First-principles data

| formula | space group | method | result |
|---|---|---|---|
| CuMg14ZnO16 | P4/mmm | r²SCAN | effective mass of electrons in the (001) plane 35 m0; electron effective mass along c 1.5 m0 |
| Ca2Rh4GaSn3 | P-4m2, #115 | r²SCAN | principal component of the electric field gradient at the calcium site 0.63 ×10²¹ V/m²; η of the EFG at Ca 0.08; abs(CQ) for Ca 0.618 MHz; highest ν_NQR(Ca) 0.132 MHz; principal component of the electric field gradient at the gallium site -0.83 ×10²¹ V/m²; η of the EFG at Ga 0.00 |